At the r2SCAN+rVV10 level, Hf0.5Zr0.5O2 in the tetragonal P42/nmc structure with Cr replacing 12.5% of the cations, charge-balanced by vacancies on 3.12% of the O sites (no applied stress, one SQS realization with cell contents Hf14Zr14Cr4O62) (remark: the tetragonal cell is distorted, and is tetragonal only on average) shows a mean bond length of Hf of 2.129 Å. According to r2SCAN+rVV10, t-phase HfO2 (P42/nmc) with 6.25 cation % Y filled layer by layer into adjacent cation planes stacked along [010] of the polar phase and compensating vacancies at 1.56% of the O positions (unstrained Hf30Y2O63 supercell) (remark: the tetragonal cell is distorted, and is tetragonal only on average) has a mean bond length of Hf of 2.132 Å. At the r2SCAN+rVV10 level, tetragonal (P42/nmc) Hf0.5Zr0.5O2 doped with 12.5 at.% Ti (cation basis) (epitaxial constraint: polar phase (111), biaxial strain 0%, orientation of lowest energy for this phase, 1 SQS, Hf14Zr14Ti4O64) (remark: the tetragonal cell is distorted, and is tetragonal only on average) shows a mean bond length of Hf of 2.114 Å.